Q: What does PBE give for the NiSi2–Si junction (type A, Pt layer first, doping density N = 2 × 10²⁰ cm⁻³)?
A: The work of separation is 1.86 J/m².

Q: What does PET-MAD, on structures that it relaxed and DFT didn't give for the (101) surface of ZrRuSi (Pnma) (remark: on (101), nearest to Si)?
A: The energy of N2's fragments side by side by a learned potential, which relaxed the structures is -0.69 eV.

Q: What does vdW-DF-cx give for TlAc2I2 (P-3m1)?
A: The formation energy is -1.0 eV/atom.

Q: What does r²SCAN+rVV10 give for K2Ag2Mg3Br10 (C2/m)?
A: The calculated least direct gap is 3.07 eV.